Calculated properties

## Ba₂Cu₂ThTe₅ (space group #12), (311̄) surface plane
r2SCAN+rVV10 results
γ_surf: 0.47 J m⁻²

## Hf₄GaC₂ (space group #194), (0001) surface plane
DFT (r2SCAN) results
γ_surf: 1.91 J m⁻²